Computed values

* elemental silicon, vanadium interstitial defect, charge +1, spin 2, about D2d symmetry, nucleus: V with 10 Si at 2.47 to 2.75 Å, part of the defect and with the most spin: DFT-HSE06 (remark: not checked against measurements; the ground state is unsure) CQ(⁵¹V) -5.16 MHz, asymmetry parameter of the electric-field-gradient (EFG) tensor 0.00
* quartz (silicon(IV) oxide) (space group P3_221), substitutional vanadium impurity at the Si site, charge -1, spin 1, about C2 symmetry, nucleus: V with 4 O at 1.86 Å, part of the defect and with the most spin: DFT-HSE06 (remark: not checked against measurements) CQ(⁵¹V) -0.43 MHz, asymmetry parameter of the electric-field-gradient (EFG) tensor 0.31